Computed values

## 4H-silicon carbide, C vacancy adjacent to a S-for-C substitution, most stable configuration of each charge state
r2SCAN results
remark: not checked against measurements
lowest principal value of the elastic dipole tensor for q = +2, EF = E_VBM (positive = expansive): 4.3 eV
intermediate principal component of the defect elastic dipole in charge state +2, Fermi energy at the valence-band maximum, positive for a defect that expands the host: 7.5 eV
P_max(q = +2, EF = E_VBM), largest eigenvalue of the elastic dipole tensor (positive = expansion): 23.5 eV

## wurtzite aluminum nitride (space group P63mc), S-for-N substitution adjacent to a Ge-for-Al substitution, most stable configuration of each charge state
DD-r²SCAN results
remark: the pair may not be bound; not checked against measurements
lowest principal value of the elastic dipole tensor for q = +2, EF = E_VBM (positive = expansive): 11.2 eV
intermediate principal component of the defect elastic dipole in charge state +2, Fermi energy at the valence-band maximum, positive for a defect that expands the host: 11.5 eV
P_max(q = +2, EF = E_VBM), largest eigenvalue of the elastic dipole tensor (positive = expansion): 28.6 eV

## baddeleyite-type hafnium oxide, In-for-Hf substitution adjacent to a F-for-O substitution, most stable configuration of each charge state
DD-r²SCAN results
remark: the supercell may bias an open shell's anisotropy; not checked against measurements
lowest principal value of the elastic dipole tensor for q = +1, EF = E_VBM (positive = expansive): 2.0 eV
intermediate principal component of the defect elastic dipole in charge state +1, Fermi energy at the valence-band maximum, positive for a defect that expands the host: 5.5 eV
P_max(q = +1, EF = E_VBM), largest eigenvalue of the elastic dipole tensor (positive = expansion): 6.0 eV